Simulation summary

beta-Ga2O3 (C2/m), Hf on Ga's site next to a vacancy of Ga, in its lowest form at each charge by DD-r2SCAN (remark: the supercell may bias an open shell's anisotropy; not checked against measurements) → slope of the formation energy with tensile biaxial strain in the (001) plane (charge 0) -30 meV/%, slope of the formation energy with tensile strain under uniaxial stress along [100] (charge 0) -36 meV/%
amorphous In-Ga-Zn oxide (In:Ga:Zn = 2:1:3), Zn atom (neighbours O at 1.91, 1.92, 2.11 and 2.13 Å; nearest metal Ga at 2.88 Å; 3.93 Å from the defect) at an O vacancy (charge +2; the missing O was bonded to 1 In, 1 Ga and 2 Zn; nearest metals Zn at 2.2 Å, Ga at 2.3 Å, Zn at 2.4 Å, In at 2.6 Å and Zn at 3.4 Å) by LAK ΔSCF on r2SCAN geometries (remark: not checked against measurements; a learned potential made the glass; without the cell's charged background, about 0.2 eV higher per unit of positive charge) → core-level Zn 2p binding-energy shift (relative to its element's mean in the defect-free film) 0.11 eV
Si(CH₃)(OH)₂–OSiH₃ + H₃O⁺(aq) (Si–O acid hydrolysis, low-k OSG cluster model), 2 extra explicit H2O, [etchant] = 1 M, associative pathway by PBE0-D3(BJ)/SMD//B3LYP-D4 (remark: this method missed its lab check; the change with temperature is unreliable; probably too high, as the hydronium must stay beside the bond) → log10 of the Eyring rate per bond in s⁻¹ (80 °C, 1 mol/L of etchant) -1.7, log10 of the Eyring rate per bond in s⁻¹ (160 °C, 1 mol/L of etchant) -0.6
N vacancy with added F near the interface of Si₃N₄ on the polar faces of GaN, depth 5.1 Å in a-Si₃N₄ from interface 1 with the Ga face (0001) of GaN by DFT-HSE06 (remark: one site in one model; one charge is only metastable; this method missed its lab check) → transition level above valence band of GaN (+2/+1) 3.87 eV
anatase TiO2 (I41/amd), Cu on Ti's site, net spin 4 μB at charge +1 and 3 μB at charge 0 by DFT-HSE06 (remark: the same atoms are lower as another defect; the host itself traps this carrier about as well) → transition level above valence band (+1/0) 0.80 eV, transition level below conduction band (+1/0) 2.88 eV
α-alumina, complex formed by substitutional hafnium on the aluminum site and substitutional zinc on the aluminum site, charge 0, atom: O with 2 Al at 1.84 Å, 1 Hf at 2.05 Å and 1 Zn at 2.31 Å, 2.0 Å from the defect by DFT-r2SCAN → Bader charge of O (ground state) -1.53 e, change in the Bader charge of O (from the perfect crystal) 0.15 e
CH₃NH* → CH₂NH* + H*, Al/Cu-terminated θ-CuAl₂(101) by r2SCAN+rVV10//rev-vdW-DF2 (remark: the same calculation in rev-vdW-DF2 missed its lab check) → activation barrier from the adsorbed reactant 1.55 eV
reaction Rh(EtCp)(cod)* → Rh(cyclo[C(CHCH3)CHCHCHCH])(cod)* + H* on Rh(111) precovered with 5.7 CO per nm², 1.57 nm² cell, cod: 1,5-cyclooctadiene by harmonic transition-state theory on r2SCAN+rVV10//rev-vdW-DF2 (remark: the same calculation in rev-vdW-DF2 missed its lab check on clean surfaces' barriers; the slab's lower magnetic state isn't used; may be too fast, as any rise to the separated fragments isn't counted) → log10 of the forward rate constant in s⁻¹ (200 °C) 10.7, log10 of the forward rate constant in s⁻¹ (300 °C) 11.1, log10 of the forward rate constant in s⁻¹ (400 °C) 11.4
Si₂CN₄ (silicon carbodiimide nitride) (Aea2), interstitial tantalum by DD-RSH-CAM → distance from the Ta atom to its nearest neighbour, N (charge -3) 2.02 Å, distance from the Ta atom to its nearest neighbour, C (charge -4) 2.14 Å
H-terminated 4H-SiC(0001) (one H per surface Si atom), band of the bend of SiH bonded to three C (8 modes per cell) at the reacting site after the step Si-H* + Hf(NMe2)4 → Si-Hf(NMe2)3* + HNMe2, 1.0 nm² surface cell by r2SCAN+rVV10 (remark: not checked against measurements; the product may have lower forms; less sure, as it couples to atoms that were held) → infrared intensity (per cell, field normal to the surface) 1.4 km/mol
hydroxylated m-HfO₂(001) at a bridging OH coverage of 7.6 nm⁻², surface Hf atom (bonded to 6 O, and to O of the adsorbate; 1.0 Å below the adsorbate-free surface's top heavy atom) beside intact adsorbed hexafluoroacetylacetone (enol), adsorbed at a surface density of 0.95 × 10¹⁴ per cm² by HSE06 ΔSCF on r2SCAN+rVV10 geometries (remark: its lab check passed, but had no case like this; at best metastable, as a reacted form is lower; less sure for a transition metal in a compound) → core-level Hf 4f7/2 binding-energy shift (relative to the substrate's own line) -0.01 eV
amorphous In-Ga-Zn oxide (In:Ga:Zn = 2:3:1), Ga atom (bonded to 5 O; to 4 O without the defect; 2.47 Å from the defect) at interstitial H (charge -1; as a hydroxyl; nearest metals Ga at 2.5 Å, In at 2.7 Å, Ga at 2.9 Å, In at 2.9 Å and Ga at 3.1 Å) by LAK on r2SCAN geometries (remark: such values missed their lab check; a learned potential made the glass; metals trap two of the electrons, and in HSE06 such forms are almost never as stable as charge +1) → quadrupole coupling C_Q of ⁷¹Ga 28.0 MHz
HfSiO₄ (hafnium silicate) (I4₁/amd), complex formed by substitutional boron on the silicon site and an oxygen vacancy defect, Cs-symmetric defect, net charge +1 by PBEsol at r2SCAN's lattice → mean distance from B to 3 O neighbours (for the defect's B) 1.392 Å
rock salt GaN with Li on 12.5% of the cation sites and Hf on 25% of the cation sites, stress-free, one quasi-random Ga30Hf12Li6N48 cell by DFT-r2SCAN (remark: the same calculation in r2SCAN+rVV10 missed its lab check) → energy relative to the wurtzite phase 314.6 meV per formula unit
bare Ti(0001) substrate, ordered monolayer of the carboxylic acid C11H5F17O2 (R-COOH → RCOO* + ½ H2, R = 1H,1H,2H,2H-perfluorodecyl) by optB88-vdW on rev-vdW-DF2 geometries (remark: this kind of calculation missed its lab check; r2SCAN+rVV10's magnetism here may be an artefact; at one density or more, a carboxylate has bent over, and binds through its carbon too; at one density or more, without spin, though the layer may be magnetic) → packing density with the lowest energy per molecule (out of 2.25, 2.69 and 3.37) 2.69 molecules/nm²
NiSi₂ (nickel disilicide) (Fm-3m), substitutional beryllium on the silicon site by optB86b-vdW on r2SCAN geometries (remark: not checked against measurements) → solution energy (against bulk Be and bulk Si) -0.52 eV
interstitial H near the Ge(001)/Al₂O₃ interface, 1.8 Å into the amorphous Al2O3 from interface 1, the upper (001) face of Ge against Al2O3, bonded to 1 O at charge +1, bonded to 1 O at charge -1, Fermi level at the VBM of Ge, against H2 molecules by DFT-HSE06 (remark: one site in one model; the H stays a proton, with its electrons on the stack's own atoms; not checked against measurements) → formation energy (charge -1) 0.19 eV
Al (aluminum) (Fm-3m), substitutional iron by RPBE on r2SCAN geometries (remark: not checked against measurements) → solution energy (against bulk Fe) -0.29 eV
amorphous In-Ga-Zn oxide (In:Ga:Zn = 3:2:1), Zn atom (bonded to 4 O; 3.73 Å from the defect) at an O vacancy with two H 2.1 and 4.1 Å away (charge +2; as one H on metal and a hydroxyl; the missing O was bonded to 1 In and 2 Ga; the metals nearest to the vacant site are Ga at 2.4 Å, In at 2.5 Å, Ga at 2.6 Å, In at 3.2 Å and In at 3.3 Å) by DFT-r2SCAN (remark: such values missed their lab check; a learned potential made the glass) → quadrupole coupling C_Q of ⁶⁷Zn -19.8 MHz, field-gradient asymmetry η 0.38
H_i in a-In-Hf-O (In:Hf = 5:1), model 3 (155 atoms/cell) by DD-PBE0 (remark: a learned potential made the glass; not checked against measurements) → transition level below conduction band (+1/-1, between each charge's most stable site, counting only the hydride at -1) -0.57 eV, transition level below conduction band (+1/-1, between each charge's most stable site) -0.41 eV
a-InGaZnO (In:Ga:Zn = 1:3:6), Zn atom (bonded to 4 O; 3.72 Å from the defect) at an O vacancy holding one H (charge -1; as H on metal; the missing O was bonded to 1 Ga and 3 Zn; nearest metals Zn at 1.5 Å, Ga at 1.7 Å, Zn at 2.0 Å, Zn at 2.3 Å and Ga at 3.5 Å) by HSE06 on r2SCAN geometries (remark: such values missed their lab check; a learned potential made the glass; metals trap two of the electrons, and in HSE06 such forms are almost never as stable as charge +1) → quadrupole coupling C_Q of ⁶⁷Zn 25.8 MHz
Sb diffusion along the (10-12)[1-210] symmetric tilt grain boundary in hcp Ru by DFT-r2SCAN (remark: this method missed its lab check) → activation energy including any defect formation (along [1-210]) 3.44 eV, activation energy including any defect formation (along [10-1-1]) 3.91 eV, activation energy in the easiest direction minus the bulk's -1.30 eV, activation energy in the easiest direction minus the bulk's, plus the segregation energy -1.67 eV
InAs (F-43m) with Hg on 6.25% of the In sites (1.1×10²¹ cm⁻³), periodic array of neutral dopants, at the undoped r2SCAN+rVV10 lattice, no spin-orbit coupling by LAK on r2SCAN geometries (remark: not checked against measurements) → dopant scattering potential for holes (rms matrix element times cell volume, between states 0.73 Å⁻¹ apart and 0.26 eV from the band edge) 110 eV Å³
amorphous LaAlO3, reaction La-O + H2 → La-H + H-O of one molecule with one La-O bond, at one 2.64 Å bond picked as typical, with the attacked La bonded to 7 O, and the leaving O to 2 Al and 1 La at angles of 92° and 113° to the bond by transition-state theory on r2SCAN+rVV10 (remark: not checked against measurements; a learned potential made the glass; other bonds change too; the search is unsure in glasses with a metal; the attacked bond doesn't fully break; no tunnelling or back reaction) → log10 of the rate constant in s⁻¹ (once the molecule is beside the bond, 400 °C) -0.3, log10 of the rate per bond in s⁻¹ (in equilibrium with the gas at 1 bar, 400 °C) -7.7, log10 of the rate constant in s⁻¹ (once the molecule is beside the bond, 900 °C) 5.1, log10 of the rate per bond in s⁻¹ (in equilibrium with the gas at 1 bar, 900 °C) -1.5
an O vacancy near the interface of Al2SiO5 on GaN(0001), 2.5 Å into the amorphous Al2SiO5 from interface 2, the N face, (000-1), of GaN against Al2SiO5, at a site bonded to 1 Al + 1 Si by DFT-HSE06 (remark: one site in one model) → net spin moment (charge state +1) 1 μB, shortest distance across the vacancy, Si-Al (charge state +1) 2.88 Å, largest Hirshfeld spin of one atom, on Al (charge state +1) 0.29 μB
clean, distorted cubic TaN(100) surface, surface Ta atom (bonded to 5 N, and to I of the adsorbate; 0.6 Å below the adsorbate-free surface's top heavy atom; one of 2 alike) beside reacted HI (split into I (on Ta) and H (on Ta)), adsorbed at a surface density of 0.65 × 10¹⁴ per cm² by RPBE ΔSCF on r2SCAN+rVV10 geometries (remark: its lab check passed, but had no case like this; the thin slab distorts; the surface is metastable, as it has a lower form; the slab is probably too thin, so it may be 0.4 eV off; other products may be lower) → core-level Ta 4f7/2 binding-energy shift (relative to the substrate's own line) -0.24 eV
amorphous SiO₂ with a surface OH density of 4.1 nm⁻², band of the antisymmetric C-H stretch of CH3 bonded to C (2 modes per cell) at the reacting site before the step O-H* + O-Ru(EtCp)* → (O)2Ru* + EtCpH (earlier: Ru(EtCp)(dmpd) binds at O-H and loses dmpd as Hdmpd; dmpd = 2,4-dimethylpentadienyl), 1.5 nm² surface cell by r2SCAN+rVV10 (remark: such values missed their lab check in r2SCAN+rVV10; one small patch, and a learned potential made the glass) → harmonic wavenumber of the band's lowest mode 3095 cm-1, harmonic wavenumber of the band's highest mode 3106 cm-1
m-zirconia, complex formed by substitutional chlorine on the oxygen site and substitutional niobium on the zirconium site, charge -1, spin 1/2, on the O site with 3 Zr at a mean 2.09 Å, about C1 symmetry, nucleus: Cl with 1 Nb at 2.39 Å, 2 Zr at 2.45 to 2.61 Å and 3 O at 2.64 to 2.72 Å, part of the defect, 2.39 Å from the atom with the most spin by DD-PBE0 on HSE06 geometries → quadrupole coupling eQVzz/h of ³⁵Cl 11.4 MHz, net spin on the atom (in its Voronoi cell) 0.027 electrons
Al-O bond-breaking step in the wet etch of Al(OH)₂(H₂O)-OSi(OH)₃ (cluster model of Al silicate) by aqueous HF with H₃O⁺, explicit solvation by 3 extra waters, 1 molar etchant in preassociated form, bond from metal to entering group formed first by ωB97M-V/SMD//B3LYP-D4 (remark: this method missed its lab check; the metal has fewer neighbors than in many solids, so may react far more easily than its film; the metal may hold too few waters; ωB97M-V's barriers on metals are below measured ones; forms with a further bridge, which can be much lower, were left out) → continuum solvation part of the Gibbs energy barrier at 25 °C -74.0 kJ/mol, zero-point part of the Gibbs energy barrier at 25 °C -0.6 kJ/mol, thermal enthalpy part of the Gibbs energy barrier at 25 °C -4.2 kJ/mol, entropic (-TΔS) part of the Gibbs energy barrier at 25 °C 8.3 kJ/mol
a shorted capacitor of tetragonal (P4mm) PbZr0.5Ti0.5O3 (001) between Ir(001) electrodes, 16 cation planes thick, ending in (Zr,Ti)O2 below and PbO above, ordered alloy, fcc Ir strained to fit the film, abrupt single-domain model by TASK on r2SCAN+rVV10 geometries (remark: not checked against measurements; a band edge is near the Fermi level in r2SCAN+rVV10, so carriers may spill into the film) → difference between the polarities in the two interfaces' mean electron barrier (polarized up minus down) 0.52 eV
amorphous ternary oxide containing indium and gallium in a mole ratio of 3 to 1, O atom (bonded to 2 In and 1 Ga; 3.26 Å from the defect) at an O vacancy holding one H (charge +1; as H on metal; the missing O was bonded to 2 In and 2 Ga; nearest metals Ga at 1.9 Å, In at 2.3 Å, Ga at 2.4 Å, In at 2.5 Å and Ga at 3.4 Å) by DFT-r2SCAN (remark: not checked against measurements; a learned potential made the glass; the structure isn't a minimum in HSE06; includes a lasting rearrangement of the glass; without the cell's charged background, about 0.2 eV higher per unit of positive charge; with the core hole its sign may differ) → initial-state O 1s binding-energy shift (relative to its element's mean in the defect-free film) 0.07 eV, initial-state O 1s binding-energy shift (relative to the same atom without the defect) 0.20 eV
N on O's site near the interface of amorphous Al2O3 on β-Ga2O3(-201), β-Ga₂O₃, 5.9 Å from interface 1 by DFT-HSE06 (remark: one site in one model; shallow levels aren't counted) → stable charge with the Fermi level at the VBM of β-Ga2O3 1 e, stable charge with the Fermi level at the CBM of β-Ga2O3 -1 e